a-InGaZnO4 (cooling rate 270 K/ps), O atom (bonded to 2 In, 1 Ga and 1 Zn; 3.76 Å from the defect) at an O vacancy holding two H (charge +2; as one H on metal and a hydroxyl; the missing O was bonded to 2 Ga and 1 Zn; nearest metals Ga at 1.8 Å, Zn at 1.9 Å, Ga at 2.4 Å, In at 2.8 Å and Zn at 3.6 Å) by LAK on r2SCAN geometries (remark: such values missed their lab check; a learned potential made the glass; includes a lasting rearrangement of the glass) => nuclear quadrupole coupling constant C_Q of ¹⁷O -3.03 MHz